{"compound": "Ga3Al3P5As", "space_group": "No. 1", "system": "neutral native phosphorus interstitial (P_i), periodic cell with 24 atoms", "method": "GGA-PBE", "maximum displacement of a host atom from its unrelaxed position [Å]": 0.740}
{"compound": "Ca2NBr (calcium nitride bromide)", "space_group": "No. 166", "system": "neutral native bromine interstitial (Br_i), (0001) biaxial strain ε = +2.25% (indexed on the ordered crystal's axes), 28 atoms per cell", "method": "GGA-PBEsol", "maximum displacement of a host atom from its unrelaxed position [Å]": 0.503}
{"compound": "molybdic oxide-II", "space_group": "No. 11", "system": "neutral vacancy on the oxygen sublattice (V_O) (site 2 of 3), periodic cell with 32 atoms", "method": "r2SCAN+rVV10", "maximum displacement of a host atom from its unrelaxed position [Å]": 0.176}
{"compound": "WMoS4", "space_group": "P-6m2", "system": "neutral Li interstitial, 24-atom cell", "method": "PBE+D3(BJ)", "maximum displacement of a host atom from its unrelaxed position [Å]": 0.079}
{"compound": "tetragonal CsAuCl3 perovskite", "space_group": "I4/mmm", "system": "neutral O interstitial, 30-atom cell", "method": "GGA-PBEsol", "maximum displacement of a host atom from its unrelaxed position [Å]": 1.087}
{"compound": "H4FeO2Cl2", "space_group": "C2/m", "system": "neutral Cl vacancy, 36-atom cell", "method": "GGA-PBE", "maximum displacement of a host atom from its unrelaxed position [Å]": 1.129}
{"compound": "rock-salt magnesium sulphide", "system": "neutral native magnesium interstitial (Mg_i), periodic cell with 54 atoms", "method": "r²SCAN", "maximum displacement of a host atom from its unrelaxed position [Å]": 0.432}
{"compound": "Ag (elemental silver)", "system": "neutral nitrogen at an interstitial site (N_i), periodic cell with 27 atoms", "method": "GGA-PBEsol", "maximum displacement of a host atom from its unrelaxed position [Å]": 0.124}